First-principles data

PBEsol+D3(BJ) run on ordered Mg2Sn0.5Ge0.5O4 in F-43m, no. 216 finished: E_mix (ref. Mg2GeO4 and Mg2SnO4, both Fd-3m) = 10.02 meV per atom